DFT results

Task: estimate the PBEsol result for ScNbO4 in C2/m.
Answer: mean electron mass 1.00 electron masses

Q: What does LDA+SOC give for Si₂SeS₂ in Cc?
A: The mean electron mass is 1.24 electron masses.

Task: estimate the mBEEF result for Ba₂SrO₃ in Cmcm (remark: doubtful).
Answer: mean electron mass 0.66 electron masses

Q: What does r2SCAN+D3(BJ) give for KAgMgSeS in P-1?
A: The mean electron mass is 0.44 electron masses.

Q: What does LDA give for In₃VO₄ in Imm2 (remark: doubtful)?
A: The mean electron mass is 0.54 electron masses.

Task: estimate the MVS result for CsSbTe₂ in R3̄m.
Answer: mean electron mass 0.22 electron masses

Task: estimate the r2SCAN result for Ti2Si3C5 in Imm2.
Answer: mean electron mass 0.49 electron masses

Task: estimate the optB88-vdW result for CuAlO₂ (copper aluminum oxide) in Pna2₁.
Answer: mean electron mass 0.62 electron masses

Task: estimate the r2SCAN result for Hg2Zn3S4Se in Imm2.
Answer: mean electron mass 0.11 electron masses

Q: What does r2SCAN give for ordered ZnS₀.₂₅Se₀.₂₅Te₀.₅ in R3m?
A: The mean electron mass is 0.15 electron masses.

Task: estimate the PBEsol+D3(BJ) result for InPS₃Se in P1.
Answer: mean electron mass 0.33 electron masses

Task: estimate the r2SCAN result for ordered Sc₀.₂₅Ga₀.₂₅Al₀.₅N in Cmmm.
Answer: mean electron mass 0.56 electron masses

Q: What does PBEsol give for ordered Sc₀.₅In₀.₂₅Al₀.₂₅N in R3m?
A: The mean electron mass is 0.43 electron masses.

Q: What does PBEsol give for KNO3 in R3m (+1% biaxial strain in the (10-10) plane)?
A: The mean electron mass is 2.59 electron masses.

Q: What does PBEsol+D3(BJ) give for CaTlO₆Br in P312?
A: The mean electron mass is 0.43 electron masses.

Q: What does EV93 give for Sc₂In₃AlN₆ in Cmmm?
A: The mean electron mass is 0.15 electron masses.

Q: What does LDA give for Cu₂SnCl₆ in R3̄?
A: The mean electron mass is 0.31 electron masses.

Q: What does rev-vdW-DF2 give for Li₂TiI₆ in R3̄ (remark: doubtful)?
A: The mean electron mass is 1.65 electron masses.

Task: estimate the r2SCAN result for Ba2Nb2O7 in C2/m.
Answer: mean electron mass 0.58 electron masses

Q: What does PBEsol+U give for Zn₆SnO₈ in Fm3̄m?
A: The mean electron mass is 0.20 electron masses.

Task: estimate the LDA result for LiBa2AgAs2 in P-6m2.
Answer: mean electron mass 0.35 electron masses

Task: estimate the mTASK result for MgPdO₃ in R3̄.
Answer: mean electron mass 2.10 electron masses

Task: estimate the HSE06 result for InAl₅As₃P₃ in P3m1.
Answer: mean electron mass 0.32 electron masses

Q: What does PBEsol give for ordered BaAl₁.₅Ga₀.₅O₄ in P1?
A: The mean electron mass is 0.42 electron masses.